DFT results

hexagonal zinc telluride (space group P63mc, no. 186) | DFT (r2SCAN) | B0 49 GPa; vs experimental value: ZnTe (cubic ZnS type, F-43m): bulk modulus 51 GPa (mean cation polyhedral modulus, equals crystal's by symmetry)
AsMgRb (space group P4/nmm, no. 129) | r²SCAN+rVV10 | B0 29 GPa
Sc3Ni6Si2 (space group Im-3m) | DFT (PBEsol) | B0 148 GPa
Ba2HgO6Te (space group C2/m, no. 12) | DFT (r2SCAN) | B0 97 GPa
MnO4Ti (space group P21/m, no. 11) | r²SCAN+U | B0 134 GPa
GeS (space group P3m1) | r²SCAN+rVV10 | B0 27 GPa; vs experimental value: GeS (alpha-SnS type, Pnma): bulk modulus 40.7 GPa
Ca23O48PoSnW7 (space group P-1, no. 2) | DFT (r2SCAN) | B0 130 GPa
SrHf15O31 (space group P1) | DFT (r2SCAN) | B0 199 GPa
MgO4Zn3 (space group Cm, no. 8) | DFT (r2SCAN) | B0 143 GPa
K2MoO7S (space group Cc, no. 9) | DFT (r2SCAN) | B0 24 GPa
ScBS3 (space group R-3) | DFT (r2SCAN) | B0 29 GPa
Ti3P-type Nb3Si (space group P42/n) | DFT (r2SCAN) | B0 190 GPa
MoO12ReSr2TcTl (space group C2/c, no. 15) | DFT (r2SCAN) | B0 50 GPa
AlNb6Tc7 (space group R-3, no. 148) | DFT (r2SCAN) | B0 244 GPa
barium ruthenate (space group R-3m, no. 166) | DFT (r2SCAN) | B0 107 GPa
NiPtV (space group Cmcm, no. 63) | DFT (r2SCAN) | B0 236 GPa
O8SrV4 (space group C2/m, no. 12) | r²SCAN+U | B0 83 GPa
In4O8Ti (space group R3, no. 146) | DFT (r2SCAN) | B0 131 GPa
CdBe4Te5 (space group P-4m2) | r²SCAN+rVV10 | B0 56 GPa
MoReB2 (space group I41md) | DFT (r2SCAN) | B0 348 GPa
Zn10Sn3O13 (space group P-3m1) | DFT (r2SCAN) | B0 63 GPa
Fe3Ga4 (space group C2/m) | DFT (r2SCAN) | B0 125 GPa
HfLa2O5 (space group Pnma, no. 62) | DFT (r2SCAN) | B0 147 GPa
N2OTi6 (space group P-31m, no. 162) | DFT (r2SCAN) | B0 193 GPa